First-principles data

Pd<sub>3</sub>Ga<sub>2</sub> (P-3m1) | PET-MAD-S 1.6 (machine-learned potential) | V/N: 16 A^3/atom
Ta<sub>3</sub>Nb<sub>2</sub>Rh (P4/mmm) | MACE-MPA-0 (machine-learned potential) | V/N: 18 A^3/atom
AlAgF<sub>6</sub> (R-3) | PBEsol | V/N: 12 A^3/atom
ordered Rb<sub>0.5</sub>K<sub>0.5</sub>CO (Cmcm), +1.5% [010] uniaxial strain | HSE06 | V/N: 18 A^3/atom
Ca8Co (Fm-3m), -0.75% uniaxial strain along [110] | GAM | V/N: 38 A^3/atom
GaB<sub>4</sub>P<sub>5</sub> (R3m), -1% equibiaxial strain in (0001) | r²SCAN | V/N: 13 A^3/atom
MnCu<sub>4</sub>Hg<sub>5</sub> (P4/mmm), -2.4% equibiaxial strain in (001) | r²SCAN | V/N: 17 A^3/atom
Rb<sub>4</sub>PtAs<sub>2</sub> (R-3m) | LDA | V/N: 36 A^3/atom
Ni<sub>2</sub>Se<sub>3</sub> (R-3m), at 4.5 gigapascals | r2SCAN+rVV10 | V/N: 16 A^3/atom
ordered HgTe<sub>0.5</sub>S<sub>0.5</sub> (P4/mmm) | SCAN | V/N: 24 A^3/atom
Ti3VO8 (Immm), +0.75% biaxial strain in the (100) plane | SevenNet-0 (machine-learned potential) | V/N: 11 A^3/atom
ordered Sc<sub>2</sub>Sn<sub>0.5</sub>Ge<sub>0.5</sub>Se (P2/m) | LAK | V/N: 23 A^3/atom
SnPt<sub>3</sub>S<sub>4</sub>Se<sub>4</sub> (P3m1) | rev-vdW-DF2 | V/N: 21 A^3/atom
Ca2Zn7Al (P-4m2) | SevenNet-0 (machine-learned potential) | V/N: 19 A^3/atom
Ca2Fe2Cu (Immm) | HSE06 (remark: not the ground state; doubtful: it relaxed to a cell whose proportions differ from the given one's by over 8%) | V/N: 23 A^3/atom
RbBrF<sub>2</sub> (R-3m) | vdW-DF-cx | V/N: 28 A^3/atom